Ba2PtGa (#11)
functional: DFT-r2SCAN
n(Ba 5p) per atom summed over filled states: 6.0
band center ε_5p − EF of occupied Ba states: -14.17 eV
n(Pt 5d) per atom summed over filled states: 9.3
band center ε_5d − EF of occupied Pt states: -2.98 eV
n(Ga 4s) per atom summed over filled states: 1.6
band center ε_4s − EF of occupied Ga states: -6.07 eV

K2VPN4 (I-4)
functional: r2SCAN shifted to the HSE06 gap
calculated excess of the optical onset over the energy gap: 0.21 eV
direct absorption edge (α = 10 μm⁻¹): 2.88 eV
α at 589 nm (direct transitions only): 0.00 per μm
ideal solar conversion efficiency of a 0.5 micron thick PV cell without phonon-assisted absorption: 8.0 %